{"compound": "monoclinic HfO2", "method": "DFT-PBE", "mean Hf-site bond distance (CN = 7) [Å]": 2.153}